DFT results

We ran LDA on PdY₂N [Cmcm] and found that its bulk modulus is 116 GPa.

We ran r²SCAN on TaW4 [I4/mmm] and found that its formation energy is -0.09 eV per atom.

We ran the study of doping limits (r2SCAN, against HSE06's band edges) on Li15Mg3N7 [P3m1] and found that its p-type doping limit above the valence-band top is 0.71 eV, its n-type doping limit below the conduction-band bottom is 1.34 eV and its lower doping limit is 0.71 eV.

When ThTe [Pm-3m] is calculated with r2SCAN+rVV10, the magnetic moment is 0.00 μB per atom.